Computed values

Formula	Space group	Theory	Result
Cu2MgSiSe4	I-42m	DFT (r2SCAN)	average self-force constant of Cu 62 N/m; average self-force constant of Mg 87 N/m; average self-force constant of Si 225 N/m; average self-force constant of Se 145 N/m
K6MnS4	P63mc	r2SCAN+rVV10	average self-force constant of K 36 N/m; average self-force constant of Mn 107 N/m; average self-force constant of S 70 N/m
CsTe2O6	R-3m	DFT (r2SCAN)	average self-force constant of Cs 26 N/m; average self-force constant of Te 554 N/m; average self-force constant of O 186 N/m
EuIr4In2Ge4	I-42m	DFT (r2SCAN)	average self-force constant of Eu 69 N/m; average self-force constant of Ir 228 N/m; average self-force constant of In 124 N/m; average self-force constant of Ge 184 N/m
ordered BeSiAs0.5P1.5	C2	DFT (r2SCAN)	average self-force constant of Be 143 N/m; average self-force constant of Si 254 N/m; average self-force constant of As 212 N/m; average self-force constant of P 222 N/m
CuF3 (copper(III) fluoride)	Im-3	DFT (r2SCAN)	average self-force constant of Cu 381 N/m; average self-force constant of F 138 N/m
ScSn2	I41/amd	DFT (r2SCAN)	average self-force constant of Sc 81 N/m; average self-force constant of Sn 88 N/m
SrCo3(PO4)3	Imma	r2SCAN+U	average self-force constant of Sr 91 N/m; average self-force constant of Co 211 N/m; average self-force constant of P 957 N/m; average self-force constant of O 330 N/m